r2SCAN+rVV10 predicts that the reaction GeCl4(g) + H* → GeCl3* + HCl(g) (exchange with a surface group; the two bonds swap partners) at a surface Ge atom next to Ge on H-terminated Si(001)-(2×1) (slab area 2.36 nm² per cell) has a length of the new Ge-Ge bond in the product of 2.43 Å.